Simulation summary

crystal, symmetry, functional, remark, polycrystalline shear wave velocity [km/s], Debye temperature (elastic) [K]
GaAl2Ag3S6, P31m, PET-OMAD-S (machine-learned potential), -, 2.515, 320.3
K3RbCl8, P1, PET-MAD-S 1.6 (machine-learned potential), -, 1.692, 175.4
Hg4CdSe3STe, C2221, Stillinger-Weber (force field), -, 1.609, 176.0
BiYO4, P2/c, PBEsol, -, 2.443, 347.5
RuZr3Hf3S, P1, PET-OMat-S (machine-learned potential), -, 2.186, 265.6
Zr3TiMoC4, Cm, MACE-MPA-0 (machine-learned potential), -, 4.462, 623.3
Sn3Ni3Ca2BaGe6, Fmm2, SevenNet-l3i5 (machine-learned potential), -, 1.660, 201.7
Au6Rb4Cs2SbAs3, Pm, PET-MAD-S 1.6 (machine-learned potential), -, 1.057, 111.1
MgCs2Br3Cl, Immm, revPBE0, -, 1.379, 136.2
WMoTi4P4, P4/m, r²SCAN, -, 3.938, 539.1
Al6Ag2AsP3Te4, Fmm2, PET-OMat-S (machine-learned potential), -, 2.351, 264.4
Fe2Se2S, C2, SevenNet-0 (machine-learned potential), doubtful: it relaxed to a cell whose proportions differ from the given one's by over 8%, 2.143, 285.1
Ga2Al2CoRuSc3, Pm, MACE-MPA-0 (machine-learned potential), -, 3.230, 419.8
Zn3SiGe2P6, C2, r²SCAN, -, 3.781, 463.4
Mo2Ta2W5, Immm, MACE-MPA-0 (machine-learned potential), -, 2.823, 370.9
Hg3Pd6Mg3La2Sr, F222, SevenNet-0 (machine-learned potential), -, 1.459, 174.7